Computed values

## atomic Cl adsorbed on fluorinated monoclinic ZrO2(-111), with 18.0 F per nm², adsorbate surface density 0.75 × 10¹⁸ m⁻²
HSE06-D3//r²SCAN+rVV10 results
remark: not checked against measurements; the surface is metastable, as it has a lower form
adsorption energy (negative if bound): -0.35 eV
adsorption energy (against half a free Cl2 molecule): 0.96 eV

## Br(ads) on Al-terminated gamma-TiAl(110)
rev-vdW-DF2 results
remark: this method missed its lab check
adsorption energy (negative if bound): -3.12 eV
formation energy (against HBr(g) and H2(g)): -1.44 eV